{"compound": "InYbCs2I6", "space_group": "#225", "method": "r2SCAN+rVV10", "5p orbital population per Cs atom (occupied states)": 6.0, "centre of gravity of the occupied Cs 5p states with respect to the Fermi energy [eV]": -8.94, "5d orbital population per Yb atom (occupied states)": 1.9, "4f orbital population per Yb atom (occupied states)": 13.6, "centre of gravity of the occupied Yb 4f states with respect to the Fermi energy [eV]": -0.81, "5s orbital population per In atom (occupied states)": 1.6}
{"compound": "Fe2PdAl2B2", "space_group": "Cmmm", "method": "r²SCAN", "net magnetic moment μ [Bohr magnetons per atom]": 0.00}